When ZrFe4B4 (space group P4_2/nmc, tetragonal) is calculated with DFT (r2SCAN), the Zr-site Vzz is -4.83 ×10²¹ V/m², the Zr quadrupolar asymmetry parameter ηQ is 0.07, the absolute value of eQV_zz/h at the zirconium nucleus is 20.5 MHz, the highest NQR transition frequency for Zr is 6.16 MHz, the Fe-site Vzz is 3.01 ×10²¹ V/m² and the Fe quadrupolar asymmetry parameter ηQ is 0.45.
When V12AlSn3 (space group Pmmm) is calculated with DFT (r2SCAN), the Al-site Vzz is -0.63 ×10²¹ V/m², the Al quadrupolar asymmetry parameter ηQ is 0.85, the absolute value of eQV_zz/h at the aluminum nucleus is 2.25 MHz and the highest NQR transition frequency for Al is 0.609 MHz.
We ran r²SCAN+rVV10 on Cs3AcPu2S6 (space group C2/m, monoclinic) and found that its Ac-site Vzz is 21.4 ×10²¹ V/m² and its Ac quadrupolar asymmetry parameter ηQ is 0.04.
We ran r²SCAN+rVV10 on C11H15N5OS2 (space group P-1, triclinic) and found that its O-site Vzz is -17.8 ×10²¹ V/m², its O quadrupolar asymmetry parameter ηQ is 0.34, its absolute value of eQV_zz/h at the oxygen nucleus is 11.0 MHz and its highest NQR transition frequency for O is 3.24 MHz.